Calculated properties

Pd5V (Cmmm), (100) surface plane, 3.8 Å thick film / HSE06 hybrid DFT / total magnetic moment per atom: 0.3 Bohr magnetons per atom
VW4Si10 (Fmmm), (010) surface, 7.8 Å film / N12 (remark: doubtful: it includes the strain energy of another functional's geometry) / surface energy σ: 3.0 J/m²
V2Ta5C7 (R-3m) / DFT-LDA (remark: doubtful: it includes the strain energy of another functional's geometry) / formation energy from the elements: -0.7 eV per atom
Y3PdZn3Ge2 (P31m), neutral Y vacancy, 54-atom cell / DFT-LDA / density of electronic states g(E) within roughly 0.4 eV on either side of the Fermi level: 0.429 states/eV per atom
Zr3Nb2N5 (C2/m) / HSE06 hybrid DFT / calculated band-gap energy: 0.0 eV
In2SnO5 (Cmcm), (001) surface, 15.7 Å film / DFT (PBEsol) / CBM depth below vacuum: 5.5 eV
Pd2Te3 (R-3c) / PET-MAD-S 1.6 (machine-learned potential) / volume: 25 Å^3/atom
AuCu2RuLa4 (Pmm2) / r²SCAN+SOC / formation energy from the elements: -0.4 eV per atom
HgZn2S3 (P21) / HSE06 hybrid DFT / minimum distance between any two atoms: 2.335 Å
ZnTe (R-3m), 2D sheet, 1 ML / PBEsol+D3(BJ) / CBM depth below vacuum: 4.3 eV; vs lab value: ZnTe (F-43m): electron affinity 3.5 eV (300 K)
Ag3Pd5 (Fmmm), (110) surface plane, 9.1 Å thick film / HSE06 hybrid DFT / density of electronic states g(E) within roughly 0.2 eV on either side of the Fermi level: 0.380 states/eV per atom
cubic PdRb2I6, Ba replacing Rb (BaRb), 1-in-8 replacement / SevenNet-0 (machine-learned potential) (remark: doubtful) / energy of substitution: -2.3 eV
SnCrO2 (R-3m), F replacing O (FO), 1-in-14 replacement / HISS (remark: doubtful) / density of electronic states g(E) within roughly 0.4 eV on either side of the Fermi level: 0.118 states/eV per atom
CuLi4NCl2 (Immm), (100) surface plane, 9.0 Å thick film / HISS / E_vac − E_VBM: 3.6 eV
VSe2 (C2/m) / rev-vdW-DF2 / formation energy from the elements: -0.7 eV per atom
GaIr5Mg2B2 (P4/mbm), In replacing Ga (InGa), 1-in-4 replacement / r²SCAN+rVV10 (remark: doubtful) / density of electronic states g(E) within roughly 0.4 eV on either side of the Fermi level: 0.269 states/eV per atom
Sc2HfZn6 (P6/mmm), (10-10) surface, 12.9 Å film / HSE06 hybrid DFT / work function: 4.2 eV
YHSe2 (P2_1/m) / r²SCAN+D3(BJ) / calculated band-gap energy: 2.0 eV
Hf2Sc3N4 (C2/m) / r²SCAN+SOC / density of electronic states g(E) within roughly 0.2 eV on either side of the Fermi level: 0.306 states/eV per atom
La7In (Fm-3m), Ga substituting for In, 1 in 4 / r2SCAN meta-GGA / density of electronic states g(E) within roughly 0.4 eV on either side of the Fermi level: 1.361 states/eV per atom
Sc6ReO12 (R-3), neutral O vacancy (3-fold site), 38-atom cell, from the pure elements / rMS-RPBEl (remark: doubtful: it includes the strain energy of another functional's geometry) / formation energy: 3.8 eV
Cu3Ti (Pm-3m) / DFT (PBEsol) / volume: 13 Å^3/atom
AlGa2Ru3, (010)-oriented film, ≈13-Å-thick layer, film plane {110} in the underlying cubic frame, outermost Ga exchanged for In / WC / density of electronic states g(E) within roughly 0.2 eV on either side of the Fermi level: 0.970 states/eV per atom
GdLa2O3 (P-3m1), (10-10) surface, 12.2 Å film / HSE06 hybrid DFT (remark: doubtful: the result may have an error that comes from the set-up or the analysis) / largest on-site spin moment: 6.995 μB
TeSe2 (C2), 2D sheet, 1 ML / rVV10 / calculated direct band gap: 1.741 eV
InAlSc4Si4 (P4/m) / DFT (PBEsol) / density of electronic states g(E) within roughly 0.4 eV on either side of the Fermi level: 0.395 states/eV per atom / Hill shear modulus: 69.21 GPa / E_Hill: 169.6 GPa / max. Γ phonon freq. (computed cell): 426.8 cm⁻¹ / excess enthalpy over a mechanical mixture of P4/mbm Sc2AlSi2 and P4/mbm Sc2InSi2: -2.781 meV atom⁻¹ / ν_VRH: 0.225
AgRh2Sr6 (P-31m), (10-10) surface plane, 12.7 Å thick film / r²SCAN+SOC / density of electronic states g(E) within roughly 0.2 eV on either side of the Fermi level: 0.657 states/eV per atom
Co3Zr2Si4 (Cmce), (110) surface plane, 7.2 Å thick film / DFT-LDA / calculated band-gap energy: 0.0 eV
AgBSe2 (P-1) / PET-MAD-S 1.6+D3(BJ) (machine-learned potential) / lowest zone-center optical phonon frequency (negative if imaginary): 43.70 cm⁻¹
Cu5Au4Pt (P4/mmm) / PET-MAD-S 1.6 (machine-learned potential) / formation energy from the elements: -0.1 eV per atom
AlAg3 (P-6m2), (11-20) surface plane, 5.8 Å thick film / HISS (remark: doubtful: it includes the strain energy of another functional's geometry) / surface energy σ: 1.0 J/m²
SrPdIn (Pnma), Pt substituting for Pd, 1 in 8 / HSE06 hybrid DFT / density of electronic states g(E) within roughly 0.4 eV on either side of the Fermi level: 0.438 states/eV per atom